Formula & Space group & Case & Theory & Remark & Result \\
\hline
Sc$_{4}$InN$_{5}$ & R$\bar{3}$m & shear strain of +1.12% between the [0001] and [1$\bar{1}$00] directions & GGA-PBEsol & doubtful & electron band mass 0.37 m₀ \\
Ca$_{2}$Y$_{2}$CAs$_{2}$ & P$\bar{6}$m2 & - & GGA-PBEsol & - & lattice constant a 4.157 angstrom; unit-cell parameter c 11.76 angstrom; ρ$_{calc}$ 3.961 g/cm3; mean distance to the closest neighbouring atom 2.658 angstrom; distance from calcium to the closest atom in its first coordination shell 2.530 angstrom; longest Ca–neighbour distance in the first coordination sphere 2.530 angstrom \\
GaSBr & Pmmn & uniaxial strain ε = -2.4% along [010] & HSE06@PBE & - & theoretical band-gap energy 2.2 eV \\
Si$_{2}$CO$_{6}$ & C222 & - & r²SCAN & - & ρ$_{calc}$ 2.626 g/cm3; mean distance to the closest neighbouring atom 1.477 angstrom; lattice constant a 4.884 angstrom; unit-cell edge length b 8.105 angstrom; unit-cell parameter c 5.244 angstrom; mean C-site bond distance (CN = 4) 1.375 angstrom \\